Calculated properties

## AlAsO4 (Cmmm, no. 65)
LDA results
orientationally averaged effective hole mass (harmonic average): 1.242 mₑ